Simulation summary

HSE run on K2AgVS4 [C2/c, #15] finished: computed maximum gap around the Fermi energy = 2.371 eV, computed E_gap (HOMO-LUMO) = 2.371 eV
TM run on Sr2Ir4CuSb3 [P-4m2] finished: electronic DOS in a window of about ±0.4 eV centered on the Fermi energy = 0.523 states/eV per atom
HSE run on (100)-oriented V7Rh surface [I4/mmm, #139], film 6.3 angstroms in thickness finished: work function Φ = 4.80 eV
HSE run on YRh2Zn2 [P4/mbm, #127] finished: electronic DOS in a window of about ±0.2 eV centered on the Fermi energy = 0.238 states/eV per atom